Crystal	Symmetry	Method	Remark	Energy of mixing from YZr2Rh3 and YZr2Pt3 in the P4/mmm structure [meV/atom]
Y2Zr4Pt5Rh	I4/mmm	r2SCAN	doubtful: the cell and its end members may not have kept one structure	-9.145